At the r²SCAN with independent particles and HSE06's gap, where absorption reaches 1 per μm level, Tl2Ge2S5 [C2/c] (gap: HSE06, wavelength: 589, thickness: 500) (remark: by direct transitions alone, 0.20 eV above the indirect gap) shows an optical absorption edge taken at α = 1 μm⁻¹ of 3.13 eV.
At the r²SCAN+rVV10 with independent particles and HSE06's gap, where absorption reaches 1 per μm level, trigonal Sr2SnI3 [P-3m1] (gap: HSE06, wavelength: 589, thickness: 500) (remark: 0.65 eV above the gap) shows an optical absorption edge taken at α = 1 μm⁻¹ of 1.29 eV.
According to r²SCAN with independent particles and G0W0's gap, where absorption reaches 1 per μm, tetragonal ordered ZnTe0.5Se0.5 [P-4m2] (gap: G0W0, wavelength: 480, thickness: 500) has an optical absorption edge taken at α = 1 μm⁻¹ of 2.34 eV.
At the r²SCAN+rVV10 with independent particles and HSE06's gap, where absorption reaches 1 per μm level, trigonal Ca2SnI3 [P3m1] (gap: HSE06, wavelength: 589, thickness: 500) (remark: by direct transitions alone, 0.42 eV above the indirect gap) shows an optical absorption edge taken at α = 1 μm⁻¹ of 1.72 eV.
According to r²SCAN+U with independent particles and r²SCAN+U's gap, where absorption reaches 1 per μm, monoclinic Sr2BiFeO6 [P21/c] (gap: own, wavelength: 589, thickness: 500) (remark: by direct transitions alone, 0.62 eV above the indirect gap) has an optical absorption edge taken at α = 1 μm⁻¹ of 1.77 eV.